DFT results

According to DFT (r2SCAN), the 24 In atoms in amorphous InGaZnO4 (defect-free, quenched sample 5) (remark: not checked against measurements; a learned potential made the glass) has a mean initial-state In 1s binding-energy shift (of the 12 bonded to 5 O, relative to the mean of all) of -0.01 eV and a mean initial-state In 1s binding-energy shift (of the 11 bonded to 6 O, relative to the mean of all) of 0.00 eV.